First-principles data

ZrCpCl3* + AlCl2* → ZrCpCl2* + AlCl3* on Al-terminated D0_23-ZrAl3(110) by r²SCAN+rVV10//rev-vdW-DF2 (remark: the same calculation in rev-vdW-DF2 missed its lab check; no saddle was found on the path) → activation energy along the proposed path, from separately adsorbed reactants 0.08 eV
a free-standing (111) film of 6 cation layers cut from cubic (fluorite, Fm-3m) CeO2, 1×2 cell, bare, doped with 1 Zr for Ce per 102 Å² cell, dopants in the middle layers by one-shot HSE06 on r²SCAN+rVV10 orbitals and geometries (remark: not checked against measurements; the k-mesh can miss a band edge) → ionization energy averaged over both surfaces 7.14 eV
α-cristobalite SiO2(101) with 4.9 single silanols per nm², band of the O-H stretch of OH bonded to Ru and Si (one mode per cell) at the reacting site before the step O-Ru(EtCp)* + N2H4 → O-Ru(NHNH2)* + EtCpH (earlier: Ru(EtCp)(dmpd) binds at O-H and loses dmpd as Hdmpd; dmpd = 2,4-dimethylpentadienyl), 1.6 nm² cell by r²SCAN+rVV10 (remark: not checked against measurements) → IR intensity per cell with the field normal to the surface 7.6 km/mol
a Si dangling bond (backed by two N and one O) with added S near the interface of SiO2 on Si3N4, 0.7 Å into the amorphous Si3N4 from interface 2 by DFT (r2SCAN) (remark: one site in one model; the site was built around H, so may be tight; a lower structure may be missing; not checked against measurements) → passivation ΔE (exothermic negative) for atom exchange with orthorhombic S8, Fermi level at mid-gap in amorphous Si3N4 -0.97 eV, ΔE_rxn for passivation from H2S releasing H2 (exothermic negative), at mid-gap E_F of amorphous Si3N4 -0.69 eV
gas-phase dissociative ionization e⁻ + SbH(iPr)2 → Sb(iPr)2 + H⁺ + 2 e⁻ by B2GP-PLYP-D3(BJ)//ωB97X-D3(BJ) (remark: not checked against measurements) → thermochemical reaction threshold ΔE(0 K) 16.32 eV
amorphous In-Ga-Zn oxide (In:Ga:Zn = 3:2:1), O atom (bonded to 3 In; 3.20 Å from the defect) at interstitial H (charge +1; as a hydroxyl; nearest metals In at 2.5 Å, In at 2.5 Å, In at 2.6 Å, In at 3.1 Å and Ga at 3.3 Å) by LAK on r²SCAN geometries (remark: such values missed their lab check; a learned potential made the glass; the sign means little, as η is near 1) → ¹⁷O quadrupole coupling constant (C_Q) 3.87 MHz
Cl on O's site in amorphous InGaZnO4 of low density (5.24 g/cm³) by DD-PBE0 (remark: a learned potential made the glass; not checked against measurements; only 4 of 8 sites gave a value; a lower hop is often missed; one hop doesn't show how mobile it is; the sites that gave a value needn't be typical) → standard deviation over sites of the lowest single-hop barrier for Cl migration, charge +1 0.95 eV
amorphous HfO2 with 6.7×10¹⁴ OH/cm², reaction O-H* + ZnEt2 → O-ZnEt* + C2H6 (first ligand exchange), 1.19 nm² cell by transition-state theory on ωB97M-V//r²SCAN+rVV10 (remark: r2SCAN+rVV10 missed its lab check on barriers; one patch of a glass that a learned potential made) → log10 of the reaction rate per free site in s⁻¹ from the gas at 1 Torr and 200 °C 3.1, log10 of the reaction rate per free site in s⁻¹ from the gas at 1 Torr and 300 °C 2.6, log10 of the reaction rate per free site in s⁻¹ from the gas at 1 Torr and 400 °C 2.2, log10 of the surface reaction rate constant in s⁻¹, starting from the adsorbed state, at 100 °C 2.7, log10 of the surface reaction rate constant in s⁻¹, starting from the adsorbed state, at 200 °C 4.8, log10 of the surface reaction rate constant in s⁻¹, starting from the adsorbed state, at 300 °C 6.1